r²SCAN run on NiSi in Pnma, orthorhombic, freestanding 1.84-nm-thick (010)-oriented thin film, slab of 11 atomic layers, ordered F adlayer (3.5 atoms/nm²) on the top surface, 300 K, transport along [001] (remark: not checked against measurements) finished: ballistic conductance per width = 8.71 G₀/nm, ballistic conductance per cross-sectional area = 0.368 ×10¹⁵ S/m², ratio to the bulk's ballistic conductance per area = 0.732, ratio to the bulk's conductivity (at the same constant relaxation time) = 0.450, ratio to the clean film's ballistic conductance (along the same crystal direction) = 0.836
rev-vdW-DF2 run on unmodified iridium (111), ordered monolayer of the thiol C12H26S (R-SH → RS* + ½ H2, R = dodecyl), coverage 5.24 molecules nm⁻², 1 per surface cell (remark: this kind of calculation missed its lab check; such changes were mostly too negative) finished: change in work function on coating = -2.37 eV
r²SCAN+rVV10 run on 3-atom Pt cluster on the bare α-Al2O3(0001) surface, lowest-energy non-flat-lying structure finished: shortest Pt-Pt distance within the cluster = 2.44 Å, shortest distance to a surface O atom = 2.08 Å, net Bader charge on the cluster = -0.37 e, net Hirshfeld spin moment on the cluster = 0.0 μB, adhesion energy against the free cluster frozen in this shape (positive if bound) = 3.77 eV
RPBE run on InAs in F-43m, cubic, tensile axis ∥ [110], all other σ_ij = 0 finished: true tensile stress (at 1% tensile strain) = 0.63 GPa, true tensile stress (at 2.5% tensile strain) = 1.52 GPa, true tensile stress (at 5% tensile strain) = 2.89 GPa, true tensile stress (at 7.5% tensile strain) = 4.06 GPa, true tensile stress (at 10% tensile strain) = 5.07 GPa, true tensile stress (at 12.5% tensile strain) = 5.89 GPa
HSE06 (partly with r²SCAN force constants) + T-matrix and Boltzmann transport run on wurtzite GaN in P63mc, hexagonal, As(Ga), defects of charge +2 at 1 × 10²⁰ cm⁻³, no scattering by free electrons or holes (remark: the same calculation in r2SCAN missed its lab check on dopants that give free carriers) finished: mean phonon-defect scattering rate from the mass change alone (1 THz) = 0.00024 ns⁻¹, mean phonon-defect scattering rate from the mass change alone (1.5 THz) = 0.0013 ns⁻¹, mean phonon-defect scattering rate from the mass change alone (2 THz) = 0.0044 ns⁻¹, mean phonon-defect scattering rate from the mass change alone (3 THz) = 0.029 ns⁻¹, mean phonon-defect scattering rate from the mass change alone (4 THz) = 0.17 ns⁻¹, mean phonon-defect scattering rate from the mass change alone (6 THz) = 0.74 ns⁻¹
HISS run on O vacancy near the amorphous HfO2/amorphous InGa3Zn2O8 interface, 6.3 Å deep in the a-InGa3Zn2O8 layer measured from interface 1, bonded to 2 Ga and 1 In (remark: one site in one model; a nearby site is lower; a lower state of another sort isn't counted; a lower structure may be missing; the same calculation in HSE06 missed its lab check) finished: transition level above valence band of amorphous InGa3Zn2O8 (+2/0) = 2.48 eV
r²SCAN on r²SCAN+rVV10 geometries run on dehydrated a-SiO2 surface carrying free OH groups (1.4 per nm²) alongside strained, exposed Si atoms, I atom (in HfI4; bonded to Hf; one of 3 alike) of reacted HfI4 (inserted into a surface Si-O bond), adsorbed at an areal density of 0.69/nm² (remark: one small patch, and a learned potential made the glass; the surface is metastable, as it has a lower form; other products may be lower) finished: Bader charge of I (ground state) = -0.50 e, Bader charge of I (with the core hole, counting its charge) = 0.14 e, adsorbate's gain of Bader electrons with the core hole (which overstates the charge transfer) = 0.13, range of the initial-state I 3d5/2 shifts over the like atoms (highest less lowest) = 0.21 eV
PBEsol + transition-state theory with r²SCAN vibrations run on Mo5Si3 in I4/mcm, tetragonal, Si(i) (remark: the same calculation in r2SCAN missed its lab check on diffusion in compounds) finished: log10 of the defect's own diffusion coefficient in cm²/s at 300 °C (in the basal plane) = -12.9